Computed values

formula	system	functional	remark	result
H_i defect in amorphous In-Ga-Zn oxide, cation ratio In:Ga:Zn = 4:1:1	-	HSE06 (relaxed in HSE06)	a learned potential made the glass; not checked against measurements; leaves out levels buried in the valence band; some of its traps are shallow in r2SCAN, and may ionise in a larger cell	standard deviation over sites of the filled Kohn-Sham defect level (charge -1, as a hydroxyl beside two trapped electrons) 0.35 eV
aqueous-phase Si–N bond breaking by H3PO4 in silicon nitride modeled by the Si(NH2)F2-NHSiH3 cluster	extra explicit waters: 3, etchant: 1 M, mechanism: associative	PBE0-D3(BJ)/SMD//B3LYP-D4	this method missed its lab check; the change with temperature is unreliable; probably overstates the barrier, as another protonated group would leave first; ωB97M-V's Si-N barriers are far below those from measured etch rates	log10 of the Eyring rate per bond in s⁻¹ (80 °C, 1 mol/L of etchant) 6.9; log10 of the Eyring rate per bond in s⁻¹ (160 °C, 1 mol/L of etchant) 6.3